Calculations on Rb<sub>2</sub>AgNiF<sub>5</sub> (P4/mmm, #123) with r2SCAN+U yield a ρ of 4.86 g/cm³ and a decomposition energy ΔE<sub>d</sub> (compound minus competing phases) of 36 meV atom⁻¹.
Calculations on AgBiF<sub>4</sub> (I4<sub>1</sub>/amd, #141) with r2SCAN yield a ρ of 7.18 g/cm³, a decomposition energy ΔE<sub>d</sub> (compound minus competing phases) of 16 meV atom⁻¹ and a crystal binding energy relative to isolated atoms of 3.56 eV/atom.
With r2SCAN, we obtain for LiPdS (Cmme, #67) a ρ of 4.81 g/cm³, a decomposition energy ΔE<sub>d</sub> (compound minus competing phases) of 188 meV atom⁻¹, a crystal binding energy relative to isolated atoms of 3.61 eV/atom and a DOS(E<sub>F</sub>) of 0.35 per eV per atom.
With r2SCAN, we obtain for half-Heusler TaIrSn a ρ of 13.75 g/cm³, a decomposition energy ΔE<sub>d</sub> (compound minus competing phases) of -182 meV atom⁻¹ and a crystal binding energy relative to isolated atoms of 6.73 eV/atom.
With r2SCAN, we obtain for ZrTa4N5 (R-3m) a ρ of 13.46 g/cm³, a decomposition energy ΔE<sub>d</sub> (compound minus competing phases) of 104 meV atom⁻¹, a crystal binding energy relative to isolated atoms of 7.52 eV/atom and a DOS(E<sub>F</sub>) of 0.32 per eV per atom.
With r2SCAN, we obtain for Lu<sub>3</sub>Ir<sub>7</sub>B<sub>2</sub> (R-3m, #166) a ρ of 17.10 g/cm³, a decomposition energy ΔE<sub>d</sub> (compound minus competing phases) of 40 meV atom⁻¹, a crystal binding energy relative to isolated atoms of 7.06 eV/atom and a DOS(E<sub>F</sub>) of 0.81 per eV per atom.
With r2SCAN+rVV10, we obtain for TlGdS<sub>2</sub> (R-3m, #166) a ρ of 6.72 g/cm³, a decomposition energy ΔE<sub>d</sub> (compound minus competing phases) of -25 meV atom⁻¹ and a crystal binding energy relative to isolated atoms of 4.89 eV/atom.
Calculations on Li2IrSb (F-43m) with r2SCAN yield a ρ of 9.06 g/cm³, a decomposition energy ΔE<sub>d</sub> (compound minus competing phases) of 70 meV atom⁻¹, a crystal binding energy relative to isolated atoms of 3.69 eV/atom and a DOS(E<sub>F</sub>) of 0.43 per eV per atom.